r²SCAN+rVV10 predicts that the etch step *GaF2 + HF(g) → *GaF2-F + H (on 1 N) (HF splitting its H-F bond) on GaN(0001) at θ(F) = 0.75 ML with respect to top-layer Ga (surface area of 1.05 nm² per cell) (remark: the polar slab has an unscreened field) has a gallium-fluorine distance in the transition-state geometry, for the bond that forms of 1.89 angstrom, a F-H separation at the saddle point (bond broken in the reaction) of 1.12 angstrom and a lower limit of the imaginary vibrational frequency at the transition state of 749 cm^-1.